interstitial H in amorphous InGaZnO4 of low density (4.75 g/cm³) by HSE06 (relaxed in HSE06) (remark: a learned potential made the glass; the activation energy is too high, to judge by measurements) -> sample-to-sample σ of the long-range Em referenced to the deepest site, q = +1 0.21 eV
vacant O site in amorphous In–Ga oxide (In:Ga = 1:2) by HSE06 (remark: a learned potential made the glass; not checked against measurements) -> sample-to-sample σ of the long-range Em referenced to the deepest site, q = +2 0.36 eV
H_i in a-Ga-Zn-O (Ga:Zn = 1:5) by HSE06 (remark: a learned potential made the glass; the activation energy is too high, to judge by measurements) -> sample-to-sample σ of the long-range Em referenced to the deepest site, q = +1 0.19 eV
H_i in a-In-Zn-O (In:Zn = 1:2) by DD-PBE0 (remark: a learned potential made the glass; the activation energy is too high, to judge by measurements) -> sample-to-sample σ of the long-range Em referenced to the deepest site, q = +1 0.12 eV
interstitial H in amorphous In-Ga-Zn oxide (In:Ga:Zn = 5:1:6) by HSE06 (relaxed in HSE06) (remark: a learned potential made the glass; the activation energy is too high, to judge by measurements) -> sample-to-sample σ of the long-range Em referenced to the deepest site, q = +1 0.09 eV